{"formula": "B2LaO6Sc", "sg": "No. 148", "xc": "HSE06", "computed widest DOS gap near the Fermi level EF [eV]": 6.660, "computed E_LUMO − E_HOMO [eV]": 6.660}
{"formula": "Cu2InAlTe4", "sg": "I-4", "xc": "PBEsol", "computed widest DOS gap near the Fermi level EF [eV]": 0.537, "computed E_LUMO − E_HOMO [eV]": 0.537}
{"formula": "CaAgAsO4", "sg": "Cmcm", "case": "neutral As-on-Ag antisite, 28-atom cell", "xc": "PBEsol", "remark": "doubtful", "computed widest DOS gap near the Fermi level EF [eV]": 0.801}
{"formula": "C6NaSc7", "sg": "No. 1", "case": "middle pair", "xc": "LDA", "computed widest DOS gap near the Fermi level EF [eV]": 0.256, "computed E_LUMO − E_HOMO [eV]": 0.000}
{"formula": "ordered ZnS0.4Te0.6", "sg": "No. 119", "case": "Hg dopant on a Zn site (next to 4 S), 1/15 substitution", "xc": "HSE06", "computed widest DOS gap near the Fermi level EF [eV]": 1.904, "computed E_LUMO − E_HOMO [eV]": 1.904}
{"formula": "ordered Hf0.75Zr0.25O2", "sg": "No. 6", "case": "N dopant on an O site (site 2 of 8), 1/16 substitution", "xc": "r2SCAN", "computed widest DOS gap near the Fermi level EF [eV]": 1.602, "computed E_LUMO − E_HOMO [eV]": 1.421}
{"formula": "AuO2Sr", "sg": "No. 12", "xc": "DD-RSH-CAM", "computed widest DOS gap near the Fermi level EF [eV]": 3.816, "computed E_LUMO − E_HOMO [eV]": 3.816}
{"formula": "Be2Y2SiO7", "sg": "P-421m", "case": "neutral Be-on-Si antisite, 48-atom cell", "xc": "HISS", "computed widest DOS gap near the Fermi level EF [eV]": 6.059, "computed E_LUMO − E_HOMO [eV]": 0.000, "total magnetic moment per cell [Bohr magnetons]": 2, "largest atomic spin magnetic moment [Bohr magnetons]": 0.357}
{"formula": "NaSrBO3", "sg": "P21/c", "case": "Mg substituting for Na, 1 in 8", "xc": "HSE06", "computed widest DOS gap near the Fermi level EF [eV]": 5.156, "computed E_LUMO − E_HOMO [eV]": 0.000}
{"formula": "Ag2Cl4Zn", "sg": "No. 82", "case": "neutral vacant Ag site (site 1 of 2), supercell of 35 atoms", "xc": "HSE06", "remark": "doubtful: a missing or small moment may come from starting with too little spin, or none", "computed widest DOS gap near the Fermi level EF [eV]": 3.950, "computed E_LUMO − E_HOMO [eV]": 0.000}
{"formula": "AsS3Sb", "sg": "No. 62", "case": "Bi dopant on a Sb site, 1/8 substitution", "experiment": "AsS3Sb (amorphous): optical gap 1.87 eV (film, 298 K, indirect allowed Tauc fit, after 532 nm laser illumination, optical transmission)", "xc": "HSE06+D3(BJ)", "remark": "doubtful: the cells may differ in a second way, such as a distortion that only some of them made, so their differences needn't come from the stated change", "computed widest DOS gap near the Fermi level EF [eV]": 1.871, "computed E_LUMO − E_HOMO [eV]": 1.871}
{"formula": "BN", "sg": "F-43m", "case": "As substituting for B, 1 in 27", "experiment": "undoped BN (cubic, F-43m): band gap 6.4 eV", "xc": "HSE06", "computed widest DOS gap near the Fermi level EF [eV]": 4.025}